| Crystal | Space group | Case | Method | Result |
|---|---|---|---|---|
| C4H5AgN2 | P21/c | holes | HSE06 with spin–orbit coupling | thermopower S with 1e+18 carriers/cm³ at 900 K 778 μV K⁻¹; thermopower S with 1e+19 carriers/cm³ at 900 K 580 μV K⁻¹; thermopower S with 1e+20 carriers/cm³ at 900 K 381 μV K⁻¹; thermopower S with 1e+21 carriers/cm³ at 900 K 178 μV K⁻¹ |
| SrMn2Sb2 | P-3m1 | at 300 K | r2SCAN+rVV10 | phonon thermal conductivity along the a axis 6.8 W m⁻¹ K⁻¹; lattice thermal conductivity along the b axis 6.8 W m⁻¹ K⁻¹; κL,c 6.1 W m⁻¹ K⁻¹ |
| Li4P2S6 | P-3m1, No. 164 | conduction electrons | HSE06 with spin–orbit coupling | thermopower S with 1e+18 carriers/cm³ at 300 K -551 μV K⁻¹; thermopower S with 1e+19 carriers/cm³ at 300 K -354 μV K⁻¹; thermopower S with 1e+20 carriers/cm³ at 300 K -173 μV K⁻¹; thermopower S with 1e+21 carriers/cm³ at 300 K -57 μV K⁻¹ |
| titanium iron nickel antimonide Ti2FeNiSb2 | R3m, No. 160 | temperature: 600 K | r²SCAN | cutoff frequency for 50% of the phonon heat transport 75 cm-1; cutoff frequency for 90% of the phonon heat transport 140 cm-1 |